r²SCAN predicts that Ti2MnAg [P4/mmm] has an interband imaginary permittivity ε″ at 0.5 eV of 77, an interband imaginary permittivity ε″ at 0.75 eV of 42, an interband imaginary permittivity ε″ at 1 eV of 31, an interband imaginary permittivity ε″ at 1.25 eV of 24, an interband imaginary permittivity ε″ at 1.5 eV of 22 and an interband imaginary permittivity ε″ at 2 eV of 26.